Cs2NaVClF5 in I4mm, #107, ferromagnetic / DFT-PBEsol / magnetic moment: 0.20 μB per atom
La2NiAlO6 in R-3, no spin / DFT-PBEsol / electronic DOS in a window of about ±0.4 eV centered on the Fermi energy: 0.351 states/eV per atom / energy with respect to the ferromagnetically initialized state: 86.46 meV per Ni atom